First-principles data

the formation of surface-bound Al(CH3CH(CH2)CH3) and CH3CH(CH2)CH3 fragments from adsorbed Al(CH3CH(CH2)CH3)2 on the (110) face of RuAl terminated by aluminum and ruthenium was studied in harmonic transition-state theory on r²SCAN+rVV10//rev-vdW-DF2 (remark: the same calculation in rev-vdW-DF2 missed its lab check on barriers; the slab's lower magnetic state isn't used), where its log₁₀ of the forward rate constant kf (s⁻¹) at 200 °C equals 10.4, its log₁₀ of the forward rate constant kf (s⁻¹) at 300 °C equals 10.7, its log₁₀ of the forward rate constant kf (s⁻¹) at 400 °C equals 11.0 and its log10 of the site-normalized backward rate constant in s⁻¹ at unit coverages, 300 °C equals 6.8.
Within DD-PBE0 on HSE06 geometries, the complex formed by Mn replacing Ga and O replacing N in wurtzite gallium nitride (P63mc) (charge 0, spin 5/2, about Cs symmetry, nucleus: Mn with 3 N at 2.05 Å and 1 O at 2.16 Å, part of the defect and with the most spin) (remark: transition-metal guests' couplings missed their lab check; the orbital term is left out, and may be large) is found to have an isotropic hyperfine constant a of ⁵⁵Mn of -94.9 MHz and a ⁵⁵Mn anisotropic hyperfine coupling b (A∥ = a + 2b) of -2.35 MHz.
Within r²SCAN, a Zn atom (bonded to 4 O; 3.43 Å from the defect) at interstitial H (charge -1; as a hydroxyl; nearest metals Ga at 2.4 Å, Zn at 2.5 Å, Ga at 2.7 Å, Zn at 2.8 Å and Ga at 2.9 Å) in amorphous Ga-Zn oxide (Ga:Zn = 2:1) (remark: such values missed their lab check; a learned potential made the glass; metals trap two of the electrons; includes a lasting rearrangement of the glass) is found to have a zinc-67 quadrupolar coupling C_Q of -18.1 MHz and an electric field gradient asymmetry parameter of 0.14.
the aqueous conversion of [Y(H3SiO4)(OH)(H2O)6]⁺ (square antiprismatic, singlet, ligand bound by 1 O, protonated at O ×3) to [Y(H3SiO4)(OH)(H2O)4]⁺ (octahedral, singlet, ligand bound by 1 O, protonated at O ×3) (balanced by liquid water; ligand, in any protonation state: silicate) was studied in LC-ωPBE-D3(BJ)/SMD//B3LYP-D4 with no outer waters (remark: not checked against measurements), where its standard Gibbs free energy change at 25 °C equals 2.6 kJ mol⁻¹.